Simulation summary

triclinic Na2ZnBr2I2 (P1)
functional: hybrid DFT (HSE06)
remark: doubtful
hole mass (harmonic mean over directions): 1.722 m_e